First-principles data

Formula; Space group; Theory; Result
HfTiFe4; P-3m1, No. 164; r2SCAN meta-GGA; "states at the Fermi level per eV per atom of its element (Hf 5d) 0.41; states at the Fermi level per eV per atom of its element (Ti 3d) 0.50; states at the Fermi level per eV per atom of its element (Fe 3d) 0.39"
Pd3Pt4Sn; Pmma, No. 51; r2SCAN meta-GGA; "states at the Fermi level per eV per atom of its element (Pd 4d) 0.87; states at the Fermi level per eV per atom of its element (Pt 5d) 0.93; states at the Fermi level per eV per atom of its element (Sn 5s) 0.11; states at the Fermi level per eV per atom of its element (Sn 5p) 0.20"